Computed values

[LDA] Al₅P₃AsSb (space group R3m) (remark: doubtful: it includes the strain energy of another functional's geometry): formation energy per atom = -0.43 eV atom⁻¹
[LDA] Ag₁₂In₂Sn (space group I4/m) (remark: doubtful: it includes the strain energy of another functional's geometry): formation energy per atom = -0.01 eV atom⁻¹
[HSE06] TaRhGe (space group Pnma) (remark: doubtful: it includes the strain energy of another functional's geometry): formation energy per atom = -0.74 eV atom⁻¹
[rVV10] Sb6Se2Te7 (space group Cm), sheet, 1 layer: formation energy per atom = -0.06 eV atom⁻¹
[HSE06] BaZnS₂ (space group P4₂/m): formation energy per atom = -1.52 eV atom⁻¹
[SCAN] beta-bismuth tantalate (remark: doubtful: it includes the strain energy of another functional's geometry): formation energy per atom = -2.40 eV atom⁻¹
[BLYP] MgSn₂ (space group C2/m) (remark: doubtful: it includes the strain energy of another functional's geometry): formation energy per atom = 0.12 eV atom⁻¹
[HSE06] BaZnSe₂ (space group P4₂/m): formation energy per atom = -1.49 eV atom⁻¹
[PBEsol] Mg₂Co₄As₃P (space group Amm2): formation energy per atom = -0.39 eV atom⁻¹
[HSE06] Ba₂RhNi (space group R3m) (remark: doubtful: it includes the strain energy of another functional's geometry): formation energy per atom = -0.18 eV atom⁻¹
[optB88-vdW] MoWCoNi2Si4 (space group Cm) (remark: doubtful: it includes the strain energy of another functional's geometry): formation energy per atom = -0.05 eV atom⁻¹
[PET-OMat-S (machine-learned potential)] SnC₆Si (space group I4̄): formation energy per atom = 0.74 eV atom⁻¹
[TPSS] Ta₂NbVW₂Mo₂ (space group Cmcm) (remark: doubtful: it includes the strain energy of another functional's geometry): formation energy per atom = -0.09 eV atom⁻¹
[r2SCAN] Cr₂WMoN₄ (space group P6̄m2): formation energy per atom = -0.47 eV atom⁻¹
[WC] CsHBr₂ (space group I4/mcm): formation energy per atom = -1.38 eV atom⁻¹
[LDA] RbK₂SnSb₃ (space group Cm) (remark: doubtful: it includes the strain energy of another functional's geometry): formation energy per atom = -0.39 eV atom⁻¹
[rVV10] Sn₂As₂Te₅ (space group P3̄m1): formation energy per atom = -0.12 eV atom⁻¹
[r2SCAN] Ca₃AuIn₃Ge₂ (space group P6̄2m): formation energy per atom = -0.68 eV atom⁻¹
[PBEsol] La₃GeN (space group P4/mbm): formation energy per atom = -0.96 eV atom⁻¹
[optB88-vdW] HfZr₂TiN₄ (space group P4mm) (remark: doubtful: it includes the strain energy of another functional's geometry): formation energy per atom = -2.04 eV atom⁻¹
[r2SCAN] In₂Al₂PSbAs₂ (space group Cmm2): formation energy per atom = -0.41 eV atom⁻¹
[PBEsol] Mg₃AuZn₈ (space group R3m): formation energy per atom = -0.14 eV atom⁻¹
[r2SCAN] MgAgCuIn (space group F4̄3m): formation energy per atom = -0.10 eV atom⁻¹
[MACE-MPA-0 (machine-learned potential)] NbW2S3Te3 (space group Cm) (remark: doubtful: it includes the strain energy of another functional's geometry): formation energy per atom = -0.49 eV atom⁻¹
[WC] Na₄Lu₄Se₅S₃ (space group Cm) (remark: doubtful: it includes the strain energy of another functional's geometry): formation energy per atom = -1.81 eV atom⁻¹
[PBEsol] SnSi₃C (space group Imm2): formation energy per atom = 0.38 eV atom⁻¹
[r2SCAN] Ca₂Au₂Zn (space group P4/mbm): formation energy per atom = -0.64 eV atom⁻¹
[OFR2] RhAl3 (space group P63/mmc): formation energy per atom = -0.65 eV atom⁻¹
[r2SCAN] KMgCuSe2 (space group P2/c): formation energy per atom = -1.07 eV atom⁻¹
[r2SCAN] Pd2TeSe2S (space group P21) (remark: doubtful: it includes the strain energy of another functional's geometry): formation energy per atom = -0.28 eV atom⁻¹
[r²SCAN+D3(BJ)] InGa₂Te₃ (space group Cm), sheet, 1L: formation energy per atom = -0.35 eV atom⁻¹
[SevenNet-0 (machine-learned potential)] Sr₃Sn₂GeF₁₈ (space group Immm): formation energy per atom = -3.04 eV atom⁻¹